Computed values

Y in place of Zr paired with a vacancy of O at the 180° domain wall on (100) in polar orthorhombic (Pca21) ZrO2, with the tetragonal pattern reversed and the polar layers in register, charge +1, defect at (0, 0, 0) and (-0.25, -0.25, 0.25) of the non-polar parent's cell, 3-fold O site, one defect per 51 Å² of wall; PBEsol on r2SCAN+rVV10 geometries (remark: not checked against measurements; uncorrected for its images' field, which can attract the wall); absolute energy difference between the two domains: 0.005 eV
substitutional Y on the Hf site with a paired O vacancy at the 180° domain boundary on the (010) plane in polar Pca2₁ Hf₀.₅Zr₀.₅O₂, with the tetragonal pattern reversed and the polar layers in register, which is locally Pbca, cations ordered in planes that alternate along c, charge +1, defect at (0, 0, 0) and (-0.25, -0.25, 0.25) of the non-polar parent's cell, 3-fold O site, one defect per 53 Å² of wall; HSE06 on r2SCAN+rVV10 geometries (remark: not checked against measurements; uncorrected for its images' field, which can attract the wall; the defect changes its form as the wall passes); absolute energy difference between the two domains: 0.001 eV
Hf-site Y at the (011) head-to-tail 90° domain boundary in ferroelectric Pca21 HfO₂, twin law (a,b,c) → (a,c,b), defect of charge -1 at (0.5, 0.5, 0) in the nonpolar parent-phase cell, 1 defect/74 Å² of wall; PBEsol on r2SCAN+rVV10 geometries (remark: not checked against measurements; the periodic cell distorts the wall's potential step; uncorrected for its images' field, which can attract the wall); absolute energy difference between the two domains: 0.022 eV
polar orthorhombic Pca2₁ HfO₂ with an O vacancy at the 180° domain wall on (100), with the tetragonal pattern reversed and the polar layers in register, charge +2, defect at (0.25, 0.25, 0.25) of the non-polar parent's cell, 4-fold O site, one defect per 51 Å² of wall; r2SCAN on r2SCAN+rVV10 geometries (remark: not checked against measurements; uncorrected for its images' field, which can attract the wall); absolute energy difference between the two domains: 0.006 eV
polar orthorhombic Pca2₁ ZrO₂ with an O vacancy at the 180° domain wall on (100), with the tetragonal pattern reversed and the polar layers in register, charge +2, defect at (0.25, 0.25, 0.25) of the non-polar parent's cell, 4-fold O site, one defect per 51 Å² of wall; r2SCAN+rVV10 (remark: not checked against measurements; uncorrected for its images' field, which can attract the wall); absolute energy difference between the two domains: 0.002 eV
La in place of Hf paired with a vacancy of O at the 180° domain wall on (100) in polar orthorhombic (Pca21) HfO2, with the tetragonal pattern reversed and the polar layers in register, charge +1, defect at (0, 0, 0) and (0.25, -0.25, -0.25) of the non-polar parent's cell, 3-fold O site, one defect per 51 Å² of wall; HSE06 on r2SCAN+rVV10 geometries (remark: not checked against measurements; uncorrected for its images' field, which can attract the wall); absolute energy difference between the two domains: 0.169 eV
Si substituting for Hf at the 180° domain wall on (100) in ferroelectric orthorhombic (Pca2_1) Hf₀.₅Zr₀.₅O₂, tetragonal displacement pattern kept, in-register polar layers, alternating cation planes normal to c, defect charge state 0, fractional position (0, 0, 0) in the nonpolar parent structure, one defect for every 51 Å² of wall; PBEsol on r2SCAN+rVV10 geometries (remark: not checked against measurements; the defect partly reverses its neighbours); absolute energy difference between the two domains: 0.016 eV
As_N at the 180° (21-30) domain wall in wurtzite AlN, an IDB* broken by a kink at every 2.5 cells, which steps forward by shifting these kinks along, carrying one defect of charge 0 on every 82 Å² of wall; r2SCAN on r2SCAN+rVV10 geometries (remark: not checked against measurements); absolute energy difference between the two domains: 0.000 eV
substitutional La on the Zr site with a paired O vacancy at the 180° domain boundary on the (100) plane in polar Pca2₁ ZrO₂, X_2^- mode keeps its sign across the DW, polar layers unshifted, q = +1, pair at (0, 0, 0) and (0.25, -0.25, 0.25) in the nonpolar reference cell, O_3c site, 1 pair/51 Å² of DW; HSE06 on r2SCAN+rVV10 geometries (remark: not checked against measurements; the defect changes its form as the wall passes; the defect's form is only metastable; uncorrected for its images' field, which can attract the wall); absolute energy difference between the two domains: 0.355 eV
Sr in place of Hf paired with a vacancy of O at the 180° domain wall on (100) in polar orthorhombic (Pca21) HfO2, with the tetragonal pattern reversed and the polar layers in register, charge 0, defect at (0, 0, 0) and (0.25, -0.25, 0.25) of the non-polar parent's cell, 3-fold O site, one defect per 51 Å² of wall; r2SCAN+rVV10 (remark: not checked against measurements); absolute energy difference between the two domains: 0.009 eV
Hf-site Al at the (011) head-to-tail 90° domain boundary in ferroelectric Pca21 HfO₂, twin law (a,b,c) → (a,c,b), defect of charge -1 at (0, 0, 0) in the nonpolar parent-phase cell, 1 defect/74 Å² of wall; r2SCAN on r2SCAN+rVV10 geometries (remark: not checked against measurements; the periodic cell distorts the wall's potential step; uncorrected for its images' field, which can attract the wall); absolute energy difference between the two domains: 0.001 eV
polar orthorhombic Pca2₁ Hf₀.₅Zr₀.₅O₂ with an O vacancy at the 180° domain wall on (100), with the tetragonal pattern reversed and the polar layers in register, cations ordered in planes that alternate along c, charge 0, defect at (0.25, 0.75, 0.25) of the non-polar parent's cell, 3-fold O site, one defect per 51 Å² of wall; HSE06 on r2SCAN+rVV10 geometries (remark: not checked against measurements; the two domains differ here, though by symmetry they shouldn't); absolute energy difference between the two domains: 0.039 eV
N substituting for O at the 180° domain wall on (100) in ferroelectric orthorhombic (Pca2_1) Hf₀.₅Zr₀.₅O₂, with the tetragonal pattern reversed and the polar layers in register, cations ordered in planes that alternate along c, charge -1, defect at (0.25, 0.25, 0.25) of the non-polar parent's cell, 4-fold O site, one defect per 51 Å² of wall; r2SCAN on r2SCAN+rVV10 geometries (remark: not checked against measurements; uncorrected for its images' field, which can attract the wall); absolute energy difference between the two domains: 0.004 eV
Gd_Al at the 180° (21-30) domain wall in wurtzite AlN, an IDB* broken by a kink at every 2.5 cells, which steps forward by shifting these kinks along, carrying one defect of charge 0 on every 82 Å² of wall; PBEsol on r2SCAN+rVV10 geometries (remark: not checked against measurements); absolute energy difference between the two domains: 0.000 eV
H⁺ attached to O at the 180° (100) DW in polar o-phase ZrO₂ (Pca2_1), wall without tetragonal-mode reversal or polar-layer shift, one q = +1 defect per 51 Å² of wall, located at (0.25, 0.75, 0.25) in the non-polar parent cell, 3-fold O site; r2SCAN+rVV10 (remark: not checked against measurements; uncorrected for its images' field, which can attract the wall); absolute energy difference between the two domains: 0.006 eV
substitutional Gd on the Hf site with a paired O vacancy at the 180° domain boundary on the (010) plane in polar Pca2₁ Hf₀.₅Zr₀.₅O₂, cation layers stacked alternately along c, same tetragonal pattern and aligned polar layers across the wall, defect (q = +1) on nonpolar parent sites (0, 0, 0) and (0.25, -0.25, 0.25), O site of coordination number 3, one defect for every 53 Å² of wall; LDA on r2SCAN+rVV10 geometries (remark: not checked against measurements; uncorrected for its images' field, which can attract the wall); absolute energy difference between the two domains: 0.116 eV